Simulation summary

Within PBEsol, LaTaAs (P4/nmm, #129) is found to have a volume of 22.1 Å³/atom.
MgZn4S4Se (Imm2, #44) was studied in PBEsol, where its energy of formation equals -0.91 eV/atom.